Calculations on the (001) surface plane of TiNb2 [Cmcm] (thickness t = 11.9 Å) with r²SCAN yield a density of states within about 0.2 eV of the Fermi energy of 1.350 states/eV per atom.

With DFT-LDA, we obtain for NbIr3 [P63/mmc] a density of states within about 0.2 eV of the Fermi energy of 0.386 states/eV per atom.

Calculations on the (11-20) surface of AlB2-type CrB2 [P6/mmm] (7.4 Å film) with BLYP yield a density of states within about 0.2 eV of the Fermi energy of 0.582 states/eV per atom, a spin polarisation of the electronic states near the Fermi level of -10.24 % and a maximum atom-resolved spin moment of 0.563 μ_B.

Calculations on the (110) surface plane of Y4ScSe4 [I4/m] (thickness t = 18.5 Å) with vdW-DF-cx yield a density of states within about 0.2 eV of the Fermi energy of 0.791 states/eV per atom.

With GGA-PBEsol, we obtain for the (110) surface plane of Zr5RuCo4 [P4/mmm] (thickness t = 9.0 Å) a density of states within about 0.2 eV of the Fermi energy of 0.749 states/eV per atom and a maximum atom-resolved spin moment of 0.000 μ_B.

Calculations on the (001) surface plane of CaPdIn2 [Cmcm] (thickness t = 15.5 Å) with vdW-DF3-opt1 yield a density of states within about 0.2 eV of the Fermi energy of 0.543 states/eV per atom.

Calculations on the (010) surface of RbKPt2O4 [Amm2] (9.5 Å film) with TM yield a density of states within about 0.2 eV of the Fermi energy of 0.545 states/eV per atom.

With r²SCAN, we obtain for the (10-10) surface plane of Ba5Ca [P-62m] (thickness t = 19.1 Å) (remark: doubtful: the cells may differ in a second way, such as a distortion that only some of them made, so their differences needn't come from the stated change) a density of states within about 0.2 eV of the Fermi energy of 1.631 states/eV per atom.

With GGA-PBEsol, we obtain for TiNi5Cu2 [I4/mmm] a density of states within about 0.2 eV of the Fermi energy of 0.701 states/eV per atom, an isotropic shear modulus μ (Hill approximation) of 85.57 GPa, a Hill Young's modulus EH of 225.5 GPa, a stiffness matrix element C11 of 284.3 GPa, a stiffness matrix element C12 of 152.0 GPa and a stiffness matrix element C13 of 181.4 GPa.

Calculations on the (110) surface plane of MgHfZrZn [P4mm] (thickness t = 10.9 Å) with r2SCAN+SOC yield a density of states within about 0.2 eV of the Fermi energy of 0.865 states/eV per atom.

With r²SCAN, we obtain for the (10-10) surface of ScPtNiGa [P63mc] (7.2 Å film) a density of states within about 0.2 eV of the Fermi energy of 0.544 states/eV per atom.

With HSE, we obtain for Ti4Pd4Zn [I4/mmm] a density of states within about 0.2 eV of the Fermi energy of 0.534 states/eV per atom.

With r²SCAN, we obtain for the (110) surface of Fe2Co [I4/mmm] (5.9 Å film) a density of states within about 0.2 eV of the Fermi energy of 0.736 states/eV per atom, a spin polarisation of the electronic states near the Fermi level of -63.04 % and a maximum atom-resolved spin moment of 3.087 μ_B.

Calculations on WRh [P4/mmm] with DFT-LDA yield a density of states within about 0.2 eV of the Fermi energy of 0.505 states/eV per atom and a Fermi velocity averaged over the Fermi surface of 7.143 10⁵ m/s.

Calculations on Rh5Pt2 [I4/mmm] with SOGGA yield a density of states within about 0.2 eV of the Fermi energy of 1.485 states/eV per atom.

With GGA-PBEsol, we obtain for the (10-10) surface plane of RhCo [P-3m1] (thickness t = 6.8 Å) a density of states within about 0.2 eV of the Fermi energy of 1.500 states/eV per atom, a spin polarisation of the electronic states near the Fermi level of -26.96 % and a maximum atom-resolved spin moment of 1.860 μ_B.

With r2SCAN+SOC, we obtain for a two-dimensional crystal of IrSnS4 [C2/m] (1L) a density of states within about 0.2 eV of the Fermi energy of 0.790 states/eV per atom.

With AM05, we obtain for the (11-20) surface of Pt2SnBi [P-6m2] (8.5 Å film) (remark: doubtful) a density of states within about 0.2 eV of the Fermi energy of 0.519 states/eV per atom.

With GGA-PBEsol, we obtain for MoRuAl [I4mm] a density of states within about 0.2 eV of the Fermi energy of 0.512 states/eV per atom, a Fermi velocity averaged over the Fermi surface of 4.413 10⁵ m/s, an isotropic shear modulus μ (Hill approximation) of 124.6 GPa, a Hill Young's modulus EH of 317.1 GPa, a stiffness matrix element C11 of 390.7 GPa and a stiffness matrix element C12 of 129.2 GPa.

With HLE17, we obtain for TiPdAu2 [Pmmn] a density of states within about 0.2 eV of the Fermi energy of 0.859 states/eV per atom.

Calculations on a (100) slab of ZrTiAg (ca. 9 Å thick) with GGA-PBEsol yield a density of states within about 0.2 eV of the Fermi energy of 1.212 states/eV per atom.

Calculations on Ta4Mo3 [C2/m] with r²SCAN yield a density of states within about 0.2 eV of the Fermi energy of 0.697 states/eV per atom.

With r²SCAN, we obtain for ScInO [R-3m] a density of states within about 0.2 eV of the Fermi energy of 0.329 states/eV per atom.

Calculations on BaSc2S3 [P-3m1] with vdW-DF3-opt2 yield a density of states within about 0.2 eV of the Fermi energy of 0.481 states/eV per atom.